Simulation summary

With r2SCAN, we obtain for hexagonal Zr2FeZn3 (P63/mmc) (remark: doubtful) a largest atomic spin magnetic moment of 2.710 μB.

With GAM, we obtain for monoclinic Ba2MnP2O8 (C2/m) (+0.8% (001) biaxial strain) a largest atomic spin magnetic moment of 4.544 μB.

With HSE12, we obtain for tetragonal CoPtNi2 (I-4m2) a largest atomic spin magnetic moment of 2.352 μB.

With PBEsol, we obtain for triclinic CuTaVO6 (P-1) (P-1 configuration, 67% heteroatomic pairs) (remark: not the ground state) a largest atomic spin magnetic moment of 0.569 μB and an energy per atom referenced to the P1 atomic arrangement of -6.712 meV atom⁻¹.

Calculations on Mn3FeSn2F12 (C2) with PBEsol yield a largest atomic spin magnetic moment of 4.326 μB.

With r2SCAN+SOC, we obtain for trigonal Li3CeSb2 (P-3m1) ([11-20]–[1-100] shear strain: +1.2%) a largest atomic spin magnetic moment of 0.992 μB and a maximum absolute m_orb over all atomic sites of 0.206 μB.

With HISS, we obtain for orthorhombic K2FeSe2 (Ibam) (remark: doubtful: it relaxed to a cell whose proportions differ from the given one's by over 8%) a largest atomic spin magnetic moment of 3.658 μB.

Calculations on rhombohedral H6VO3F3 (R3m) (under an applied pressure of 3 GPa) with r2SCAN yield a largest atomic spin magnetic moment of 1.541 μB.